First-principles data

1. AuPt<sub>4</sub>Ti<sub>5</sub> in #123: r²SCAN maximum local spin magnetic moment μ<sub>spin</sub> within a sphere 0.70 μ_B